Computed values

| Crystal | Symmetry | Theory | Remark | Result |
|---|---|---|---|---|
| trigonal SrSb2O6(10-12)/tetragonal BaO2(001) stack | - | r2SCAN+rVV10 | - | work of separation 0.693 J/m²; shortest distance across 2.11 Å; interface dipole 1.31 eV |
| tetragonal BaSe3(100)/hexagonal CdS(0001)A | - | r2SCAN+rVV10 with HSE06 band edges | - | valence offset (film less substrate) 0.165 eV; conduction offset (film less substrate) -0.168 eV |
| orthorhombic Zn2SnO4(101) [spinel (111)]/hexagonal MoTe2(0001) stack | - | r2SCAN+rVV10 | - | work of separation 0.554 J/m²; shortest distance across 2.47 Å; interface dipole 1.67 eV |
| orthorhombic Ir2Si(010)/hexagonal AlN(11-20) stack | - | r2SCAN+rVV10 | this method failed a lab check: work of separation | work of separation 2.66 J/m² |
| trigonal SiO2(10-10)/trigonal AlPO4(10-10) | - | r2SCAN+rVV10 with HSE06 band edges | - | valence offset (film less substrate) -0.0373 eV; conduction offset (film less substrate) -0.0141 eV |
| L10 GaTi | P4/mmm | r2SCAN | - | shear modulus 81 GPa; Young's modulus 201 GPa |
| cubic Cu3NbSe4(100)/cubic GaAs(100) stack, coincidence cell 2 | - | r2SCAN+rVV10 | - | work of separation 0.817 J/m²; shortest distance across 2.31 Å; interface dipole -0.301 eV |
| P63/mmc InSe(0001) on P63/mmc BaAgP(0001) | - | r2SCAN+rVV10 | - | work of separation 0.479 J/m²; shortest distance across 3.21 Å; interface dipole 2.45 eV |
| Al0.5Zn0.5O0.76N0.33/GaN heterojunction | - | r2SCAN with hybrid band edges | a learned potential made the glass | hole barrier 0.00300 eV |
| cubic LuMg(110)/cubic CoSi2(110) stack | - | r2SCAN+rVV10 | - | work of separation 3.90 J/m²; shortest distance across 2.65 Å; contact potential -1.16 eV |
| Ni(111) on Bi2O3(−101) (bismite structure) | - | r2SCAN+rVV10 with HSE06 band edges | - | electron barrier 1.46 eV |
| cubic ZnSe(110)/rhombohedral SrZrN2(10-14) | - | r2SCAN+rVV10 with HSE06 band edges | - | valence offset (film less substrate) -0.329 eV; conduction offset (film less substrate) 0.865 eV |